First-principles data

Calculations on RbTe (P-62m) (at 2 GPa) with HSE06 yield a calculated minimum direct energy gap of 1.769 eV and a hole effective mass m_h* harmonically averaged over directions of 1.116 m₀.
With rVV10, we obtain for trigonal silicon diselenide (P-3m1) (+2.25% biaxial strain in the (0001) plane, other dimensions held) a calculated minimum direct energy gap of 0.952 eV.